## a-MoO3 vs. a-SiO2 substrate pair (the former modeling Mo native oxide with 4.1 OH/nm², the latter with 4.1 OH/nm²), initial uptake of bis(2,4-dimethylpentadienyl)ruthenium with no inhibitor, p_precursor = 10 Pa
transition-state theory on r2SCAN+rVV10 (no better than guessing on published processes) results
remark: this method missed its lab check on sticking probabilities; first steps on ideal surfaces, not a film's selectivity; one patch of a glass that a learned potential made; the slab has a lower form; this approach missed its lab check on selectivity; uptake on SiO2 is rough; uptake on oxidised Mo is rough
decades of uptake selectivity, oxidised Mo over SiO2, at 250 °C: -1.8
decades of uptake selectivity, oxidised Mo over SiO2, at 350 °C: -2.2